{"compound": "NbSi2", "space_group": "P6_222, No. 180", "system": "Ru dissolved, rich limits from the elemental reference phases or the onset of spontaneous vacancy formation, neglecting secondary compound phases", "method": "RPBE on r2SCAN geometries", "remark": "the same calculation in r2SCAN missed its lab check; this route is in doubt", "activation energy for Nb-vacancy-mediated diffusion at equilibrium under Nb-rich conditions, referenced to the most stable site [eV]": 8.12, "activation energy for Nb-vacancy-mediated diffusion at equilibrium under Si-rich conditions, referenced to the most stable site [eV]": 6.54}
{"compound": "Nb2N", "space_group": "P-31m, No. 162", "system": "Hf dissolved, rich limits from the elemental reference phases or the onset of spontaneous vacancy formation, neglecting secondary compound phases", "method": "optB86b-vdW on r2SCAN geometries", "remark": "the same calculation in r2SCAN missed its lab check", "activation energy for Nb-vacancy-mediated diffusion at equilibrium under Nb-rich conditions, referenced to the most stable site [eV]": 6.18, "activation energy for Nb-vacancy-mediated diffusion at equilibrium under N-rich conditions, referenced to the most stable site [eV]": 4.61}